Simulation summary

formula  symmetry  functional  result
(210) ScHfAu4 surface  P4/mmm  r²SCAN  γ_surf 1.61 J/m2
TiNb3N4  Pm-3m  r²SCAN  atomic volume 10.5 Å³/atom
KLaSn3Te5  R3m  HSE06+D3  enthalpy of formation -0.84 eV atom⁻¹
K6SrI8  Fm-3m  r²SCAN  enthalpy of formation -1.76 eV atom⁻¹
YAsO3  P21/c  r²SCAN  calculated direct band gap 3.55 eV; calculated E_g (with SOC) 3.27 eV
(001) Cs2TiTe3 surface  Cmcm  r2SCAN+rVV10  γ_surf 0.26 J/m2
CdZnSb4  P212121  perturbation theory (r2SCAN)  electronic dielectric constant supplied to AMSET 12.7
(BF3)(PF3)  P1  the Bethe-Salpeter equation for an X-ray absorption spectrum (on r2SCAN's bands)  Bethe–Salpeter P 1s photoabsorption cross section at the lowest-energy peak 1.27 Mb